Computed values

Compound & Space group & Case & Functional & Remark & Result \\
\hline
ZrTi3N4 & R-3m & (11-20) surface, 6.1 Å film & r²SCAN & - & density of electronic states g(E) within roughly 0.2 eV on either side of the Fermi level 0.482 states/eV per atom \\
Au2Ca2Pb & #127 & - & GGA-PBE & - & density of electronic states g(E) within roughly 0.2 eV on either side of the Fermi level 0.408 states/eV per atom \\
CoFe2Mn(11-20) surface & #156 & 4.9 Å thick & GGA-PBEsol & doubtful: the cells may differ in a second way, such as a distortion that only some of them made, so their differences needn't come from the stated change & density of electronic states g(E) within roughly 0.2 eV on either side of the Fermi level 2.008 states/eV per atom \\
delafossite CoO2Pt(11-20) surface & - & 7.0 Å thick & GGA-PBEsol & - & density of electronic states g(E) within roughly 0.2 eV on either side of the Fermi level 0.551 states/eV per atom \\
GaLi2 & - & (010) film, roughly 9 angstroms thick & GGA-PBE & doubtful & density of electronic states g(E) within roughly 0.2 eV on either side of the Fermi level 0.438 states/eV per atom \\
L21 Co2SiV(110) surface & - & 8.0 Å thick & PW91 & - & density of electronic states g(E) within roughly 0.2 eV on either side of the Fermi level 0.847 states/eV per atom; DOS spin polarization near E_F 35.59 %; largest single-site spin moment (m_max) 0.867 μ_B \\
CN3NbTi3(010) surface & #8 & 6.0 Å thick & GGA-PBEsol & - & density of electronic states g(E) within roughly 0.2 eV on either side of the Fermi level 0.444 states/eV per atom \\
Al3Ru2(001) surface & #139 & 21.4 Å thick & BLYP & doubtful & density of electronic states g(E) within roughly 0.2 eV on either side of the Fermi level 0.237 states/eV per atom \\
NbS3Se3W2 & #8 & sheet, 2 layers thick & r²SCAN+D3(BJ)-ATM & - & density of electronic states g(E) within roughly 0.2 eV on either side of the Fermi level 0.381 states/eV per atom \\
SSe(001) surface & #123 & 16.5 Å thick & PW91 & - & density of electronic states g(E) within roughly 0.2 eV on either side of the Fermi level 0.451 states/eV per atom \\
Ag3In & - & (10-10) film, ≈8 Å thick, In → Sn substitution at the outermost In sites & WC & doubtful & density of electronic states g(E) within roughly 0.2 eV on either side of the Fermi level 0.338 states/eV per atom \\
ScHf3 & P63/mmc & - & revPBE & - & density of electronic states g(E) within roughly 0.2 eV on either side of the Fermi level 0.732 states/eV per atom \\
MnP-type PdSi(100) surface & #62 & 8.4 Å thick & GGA-PBEsol & - & density of electronic states g(E) within roughly 0.2 eV on either side of the Fermi level 0.358 states/eV per atom \\
Nb5Ti2(110) surface & #12 & 9.0 Å thick & GGA-PBE & - & density of electronic states g(E) within roughly 0.2 eV on either side of the Fermi level 1.499 states/eV per atom \\
B4FeMg(11-20) surface & #191 & 9.0 Å thick & GGA-PBE & - & density of electronic states g(E) within roughly 0.2 eV on either side of the Fermi level 0.432 states/eV per atom; DOS spin polarization near E_F 7.31 %; largest single-site spin moment (m_max) 2.032 μ_B \\
B2 AgSc(110) surface & - & 12.0 Å thick & PBE+SOC & - & density of electronic states g(E) within roughly 0.2 eV on either side of the Fermi level 0.959 states/eV per atom \\